crystal; space group; system; method; result
Ag7Cu2In3; Pm; Sn-on-In substitution (12-fold site), 1 of 9 replaced; HSE; density of states within about 0.4 eV of the Fermi level 0.242 states/eV per atom
A15 Cr3Rh; Pm-3n; -; mBEEF; density of states within about 0.4 eV of the Fermi level 1.368 states/eV per atom
PtPS; P2_13; Cl-on-S substitution, 1 of 16 replaced; r²SCAN; density of states within about 0.4 eV of the Fermi level 0.416 states/eV per atom
TiPtAl; P63/mmc; neutral Pt vacancy, 36-atom cell; HSE; density of states within about 0.4 eV of the Fermi level 0.512 states/eV per atom
AlGeTe3; -; Ga-on-Ge substitution in a sheet, 1 of 4 replaced; LDA; density of states within about 0.4 eV of the Fermi level 0.402 states/eV per atom
TiV3O6; R3m; -; GGA-PBEsol; density of states within about 0.4 eV of the Fermi level 0.397 states/eV per atom
BaCa3Pd; Pm-3m; neutral Pd monovacancy, 40-atom supercell; r²SCAN; density of states within about 0.4 eV of the Fermi level 0.879 states/eV per atom
Y3PtAuAgIn3; P3; neutral Pt self-interstitial, 27-atom supercell; MS-PBEl; density of states within about 0.4 eV of the Fermi level 0.404 states/eV per atom
AgCu6; I4/mmm; Li-on-Ag substitution, 1 of 5 replaced; r²SCAN+SOC; density of states within about 0.4 eV of the Fermi level 0.274 states/eV per atom
MnPd4Cu3Ni; Fmm2; -; r²SCAN; "density of states within about 0.4 eV of the Fermi level 0.532 states/eV per atom; spin polarisation near the Fermi level -32.09 %; largest spin moment on one atom 4.020 μB; energy of mixing from MnPd4Cu4 and MnPd4Ni4 in the I4/mmm structure 11.99 meV/atom"
Ni2AuGa; P4/mmm; neutral Au vacancy, 32-atom cell; optB88-vdW; density of states within about 0.4 eV of the Fermi level 0.763 states/eV per atom
Ti3Co3Ni2Al2; C2/m; -; GGA-PBEsol; density of states within about 0.4 eV of the Fermi level 0.831 states/eV per atom